Simulation summary

- Hf(OMe)4 adsorbed on bare θ-TaN(0001), ending in Ta, coverage 1.12 per nm², intact: r²SCAN+rVV10 (remark: partly dissociated, with a bond stretched by over 18%; the surface is metastable, as it has a lower form) largest change in C-H bond length on adsorption 0.031 Å